crystal  symmetry  system  functional  remark  result
the gas-phase ligand exchange NbHF4 + BH3 → NbH2F3 + BH2F  -  -  ωB97X-D3(BJ)  -  length of the reacting Nb–F bond in the first reactant 1.86 angstrom; Mayer bond order of the first reactant's reacting niobium–fluorine bond 0.95; q_Hirshfeld(Nb) in the first reactant 1.05 e; bond distance d(B–H) (reactant 2, reacting bond) 1.20 angstrom; BO_Mayer(B–H) of the reacting bond in reactant 2 0.98; B Hirshfeld charge (reactant 2) 0.18 e
gaseous PCl2(NEt2)  -  name: dichloro(diethylamino)phosphine  binary-encounter-Bethe (BEB) theory on G0W0 levels//ωB97X-D3(BJ)  not checked against measurements  electron impact energy at maximum σ_ion 70 eV
amorphous Ga-Zn oxide (Ga:Zn = 1:2)  -  O atom (bonded to 1 Ga and 2 Zn; 3.72 Å from the defect) at interstitial H (charge -1; as a hydroxyl; nearest metals Zn at 2.4 Å, Zn at 2.4 Å, Zn at 2.7 Å, Zn at 2.9 Å and Ga at 3.3 Å)  LAK on r²SCAN geometries  such values missed their lab check; a learned potential made the glass; metals trap two of the electrons, and in HSE06 such forms are almost never as stable as charge +1; includes a lasting rearrangement of the glass  ¹⁷O QCC (C_Q) 4.13 MHz
GaN (gallium mononitride)  P6₃mc, hexagonal  ordered In-for-Ga substitution (1 per 2 Ga sites), wurtzite phase, neutral GaInN₂ cell with P3m1 symmetry, In ordered in complete (0001) layers  DFT-r2SCAN  good to about 1 Å³  volume change per In atom relative to the pure host 8.2 Å³
cubic Y2O3  Ia-3  Sc on Y's site, charge 0, on the Y site with 6 O at 2.28 Å, atom: Y with 6 O at 2.24 to 2.34 Å, 4.0 Å from the defect  DFT-r2SCAN  -  ground-state Bader charge of Y 2.20 e; change in Y Bader charge relative to the perfect crystal 0.00 e
α-cristobalite SiO₂(101) surface with 4.9 single silanol groups per nm²  -  C atom (in C2H6ClO3Si; bonded to 3 H and O) of the adsorbed product of the step O-SiMe2Cl* + O3 → O-SiMeCl(OOOMe)* (earlier: SiMe2Cl2 binds at O-H and loses Cl as HCl), adsorption density 0.61 nm⁻²  r²SCAN+rVV10  the product may have lower forms  interatomic distance between bonded C and H atoms 1.09 angstrom; interatomic distance between bonded C and O atoms 1.43 angstrom; vertical offset Δz from the highest non-H atom of the pre-adsorption surface 2.2 angstrom
short-circuited Ru/wz-AlN/Ru heterostructure with all layers (0001)-oriented  -  8 cation planes thick, hcp Ru strained to fit the film, abrupt single-domain model, with 1/3 N added for each outermost cation at its top interface, polarized toward the top interface  PBEsol on r²SCAN+rVV10 geometries  not checked against measurements  internal electric field along the film normal (positive along the polarization) -0.4 MV/cm
amorphous In-Ga oxide (In:Ga = 1:5)  -  O atom (bonded to 3 Ga; to 4 Ga without the defect; 3.64 Å from the defect) at an O vacancy holding one H (charge +1; as H on metal; the missing O was bonded to 1 In and 2 Ga; nearest metals Ga at 1.7 Å, In at 2.2 Å, Ga at 2.8 Å, Ga at 3.0 Å and Ga at 3.3 Å)  LAK on r²SCAN geometries  such values missed their lab check; a learned potential made the glass; includes a lasting rearrangement of the glass  ¹⁷O QCC (C_Q) 3.92 MHz